First-principles data

amorphous phase of InGaZnO4 (3 K/ps quench), O atom (bonded to 1 In and 2 Zn; 3.59 Å from the defect) at an O vacancy holding one H (charge +1; as H on metal; the missing O was bonded to 1 In, 1 Ga and 2 Zn; nearest metals Zn at 1.8 Å, In at 2.2 Å, Zn at 2.3 Å, Zn at 3.0 Å and Ga at 3.1 Å) by r²SCAN (remark: such values missed their lab check; a learned potential made the glass) → C_Q(¹⁷O) 3.30 MHz, EFG asymmetry parameter η 0.18